Calculated properties

According to r2SCAN+rVV10 shifted to the HSE06 gap, As1 Hg3 I1 Se4 [P63mc, hexagonal] has a n_⊥c (λ = 589 nm) of 3.73 and an index of refraction along c at a wavelength of 589 nm of 2.96.

According to DFT-r2SCAN, Bi1 Ca1 O5 V1 [Pbca, orthorhombic] has a distance to the convex hull of 0.0 meV atom⁻¹, an E_coh of 5.43 eV atom⁻¹, a density of 5.32 g/cc and a SOC-corrected formation energy of -2.467 eV atom⁻¹.

At the DFT-r2SCAN level, Ir1 Sc5 Zn4 [P4/mmm, tetragonal] shows an orbital-resolved DOS at E_F for Sc 3d (eV⁻¹ per Sc atom) of 0.93, an orbital-resolved DOS at E_F for Ir 5d (eV⁻¹ per Ir atom) of 0.64 and an orbital-resolved DOS at E_F for Zn 3d (eV⁻¹ per Zn atom) of 0.019.

According to r2SCAN+rVV10, Br9 Ge2 Mg1 Rb3 [P-3m1, trigonal] has a Br 4p-band center vs. VBM (occupied states) of -2.27 eV.